First-principles data

Calculations on monoclinic Au$_{5}$Cu$_{2}$ (C2/c) with HSE06 hybrid DFT yield a calculated bandgap energy of 0.00 eV.
Calculations on a neutral antimony-site vacancy (next to 2 Se and 4 Te) in a sheet of Sb$_{2}$SeTe$_{2}$ (20-atom cell) with HSE06 hybrid DFT yield a calculated widest band gap in the vicinity of the Fermi level of 0.281 eV and a calculated HOMO-LUMO gap of 0.000 eV.